First-principles data

rhombohedral ZnInGaO4 (space group #160), V_O, ordered cell, site: O (nearest neighbors 1 Zn, 3 In), charge state: +2, defect conc.: 1e20 cm^-3, temperature: 300 K, relaxation-time approx., carrier scattering excluded by r²SCAN + T-matrix and Boltzmann transport (remark: this method missed its lab check on dopants that give free carriers; the defect's scattering is probably a little low; the real, disordered material conducts heat much less well; a lower structure may have been missed; this charge state may not be the stable one) -> MFP at the 50% point of the phonon thermal conductivity accumulation function 200 nm